{"compound": "InGaO3", "space_group": "R-3", "method": "r²SCAN", "formation energy per atom [eV/atom]": -1.9}
{"compound": "RbAu3Se2", "space_group": "P-3m1", "method": "r²SCAN", "calculated direct gap E_g^dir [eV]": 2.20}